{"compound": "a-Ta₂O₅ with a surface OH coverage of 4.7 per nm²", "system": "reaction O-H* + MoO2Cl2 → O-MoOCl2(OH)* at a full inhibitor layer of acetic acid (bound by AcOH + OH* → C2H3O2* + H2O; 3.9 per nm²), less one molecule per cell,, lateral cell area 1.27 nm², under 10 Pa of gas", "method": "transition-state theory on optB88-vdW//r2SCAN+rVV10", "remark": "not checked against measurements; from a constrained structure, not a true saddle; one patch of a glass that a learned potential made; other bonds change too; the product can fall back, so it assumes a further step that takes 1 s; the slab has a lower form; with estimated vibrations", "log10 of the net rate per site in s⁻¹ at 250 °C, for this reaction in the absence of competing ones": -5.5, "log10 of the net rate per site in s⁻¹ at 400 °C, for this reaction in the absence of competing ones": -5.8, "log10 of the net rate per site in s⁻¹ at 550 °C, for this reaction in the absence of competing ones": -7.2}
{"compound": "gaseous MoH2F⁻", "system": "quintet, anion of: fluorodihydridomolybdenum", "method": "ωB97X-D3(BJ)", "mode 1 harmonic frequency (6 modes sorted low to high) [cm⁻¹]": 220, "mode 2 harmonic frequency (6 modes sorted low to high) [cm⁻¹]": 326, "mode 3 harmonic frequency (6 modes sorted low to high) [cm⁻¹]": 457, "mode 4 harmonic frequency (6 modes sorted low to high) [cm⁻¹]": 585, "mode 5 harmonic frequency (6 modes sorted low to high) [cm⁻¹]": 1568, "mode 6 harmonic frequency (6 modes sorted low to high) [cm⁻¹]": 1647}
{"compound": "Al₂O₃(11̄02) (α phase, hydroxylated, terminal OH: 4.1 nm⁻², bridging OH: 4.1 nm⁻²)", "system": "surface O atom (bonded to 4 Al; 2.3 Å below the surface's top heavy atom; one of 10 alike)", "method": "r2SCAN on r2SCAN+rVV10 geometries", "ground-state QTAIM charge of O [e]": -1.66, "q_Bader(O) with the core hole (hole charge included) [e]": -0.96, "initial-state O 1s CLS range over like atoms (max − min) [eV]": 0.17}
{"compound": "the gas-phase dissociative ionization e⁻ + InMe2(NEt2) → InMe(NEt2) + CH3⁺ + 2 e⁻", "method": "B2GP-PLYP-D3(BJ)//ωB97X-D3(BJ)", "remark": "not checked against measurements", "thermochemical threshold E_th(0 K) [eV]": 12.41}
{"compound": "nitrogen substituted on the oxygen site at the 180° domain wall on (010) in ferroelectric Pca2_1 Hf₀.₅Zr₀.₅O₂", "system": "with the tetragonal pattern reversed and the polar layers in register, which is locally Pbca, cations ordered in planes that alternate along c, charge -1, defect at (0.25, 0.75, 0.25) of the non-polar parent's cell, 3-fold O site, one defect per 53 Å² of wall", "method": "r2SCAN+rVV10", "shortest bond length of N at its most favorable position at the domain wall [angstrom]": 2.01, "Bader charge on N at the lowest-energy domain-wall site [e]": -1.69, "smallest N bond length, lower-energy domain [angstrom]": 2.00, "Bader charge on N in the energetically favoured domain [e]": -1.69}
{"compound": "O/TiN(111) (1 ML in bulk-continuation N sites, 1/3 of the O present as OH)", "system": "surface O atom (bonded to 3 Ti, and to Al of the adsorbate; level with the adsorbate-free surface's top heavy atom) beside intact adsorbed AlEt3, surface concentration Γ = 1.08 nm⁻²", "method": "PBEsol ΔSCF on r2SCAN+rVV10 geometries", "remark": "its lab check passed, but had no case like this; an idealized termination", "BE(O 1s) relative to the Fermi edge with single-line experimental calibration [eV]": 530.93}
{"compound": "H₃PO₂(aq) ⇌ H⁺(aq) + H₂PO₂⁻(aq)", "system": "ligand, in any protonation state: hypophosphite", "method": "PBE0-D3(BJ)/SMD//B3LYP-D4 with no outer waters and a literature proton hydration energy", "remark": "the same calculation in ωB97M-V/SMD missed its lab check; the method's mean absolute error on like measurements is 3.8 log units", "−log K_a at 25 °C": 4.0}
{"compound": "SrPdIn", "space_group": "Pnma", "system": "r2SCAN structure, axes b < a < c", "method": "LAK + Boltzmann transport with a constant mean free path", "remark": "not checked against measurements", "transverse orbital magnetoresistance Δρ/ρ at Bλ = 100 T nm (averaged over three axes) [%]": 3.1, "transverse orbital magnetoresistance Δρ/ρ at Bλ = 1000 T nm (averaged over three axes) [%]": 76, "orbital Δρ/ρ (B ∥ I, three-axis average, Bℓ = 100 T nm) [%]": 1.5, "orbital Δρ/ρ (B ∥ I, three-axis average, Bℓ = 1000 T nm) [%]": 26}
{"compound": "AlN(0001) with 75% of the surface Al atoms bearing NH₂ and 25% bearing NH₃", "system": "reaction N-H* + MoO2(acac)2 → N-MoO(OH)(acac)2* (MoO2(acac)2 = bis(acetylacetonato)dioxomolybdenum), surface cell area 1.00 nm²", "method": "ωB97M-V//r2SCAN+rVV10", "remark": "r2SCAN+rVV10 missed its lab check on barriers; a higher saddle may lie on the way; crowded by its periodic images; other bonds change too; the polar slab has an unscreened field", "activation energy E_a referenced to the adsorbed state [eV]": 1.49, "transition-state energy referenced to the reactants at infinite separation [eV]": 0.37}
{"compound": "otherwise hydrogen-covered silicon (110) face", "system": "band of the antisymmetric Si-H stretch of SiH2 bonded to Cl and Ge (one mode per cell) at the reacting site after the step SiH2Cl2(g) → SiH2Cl* + Cl* (at two bonded surface atoms (bare Ge and bare Ge)), 1.3 nm² surface cell", "method": "rev-vdW-DF2", "remark": "not checked against measurements; the product may have lower forms", "IR intensity per cell with the field normal to the surface [km/mol]": 0.1}
{"compound": "InGaZnO₄ (amorphous, low density, 5.53 g/cm³)", "system": "In atom (bonded to 6 O; 3.34 Å from the defect) at an O vacancy (charge +2; the missing O was bonded to 2 In and 2 Zn; nearest metals In at 2.0 Å, Zn at 2.5 Å, In at 2.6 Å, Zn at 3.1 Å and Zn at 3.3 Å)", "method": "r2SCAN", "remark": "such values missed their lab check, which had only other elements; a learned potential made the glass; includes a lasting rearrangement of the glass", "¹¹⁵In quadrupolar coupling constant C_Q [MHz]": -269, "asymmetry η_Q of the quadrupole coupling tensor": 0.40}
{"compound": "Si₀.₅Ge₀.₅(100)-(2×1), with one H on each dimer atom", "system": "etch step H2O2(g) → H2O (near the surface, with no covalent bond to it) + O (on its neighbour Si and the site's own Ge), with the surface's Si-Ge (the named bond) parted (the first reaction of H2O2 near the Ge-Si dimer bond of (*Ge)2(*SiH)GeH), 1.22 nm² supercell", "method": "transition-state theory on RPBE//r2SCAN+rVV10", "remark": "r2SCAN+rVV10 missed its lab check on barriers; another bond may react more easily; one random arrangement of the alloy", "lg(r/s⁻¹) per free surface site at 25 °C, starting from the gas at a pressure of 1 Torr": -11.1, "lg(r/s⁻¹) per free surface site at 250 °C, starting from the gas at a pressure of 1 Torr": -5.3, "lg(r/s⁻¹) per free surface site at 600 °C, starting from the gas at a pressure of 1 Torr": -2.0}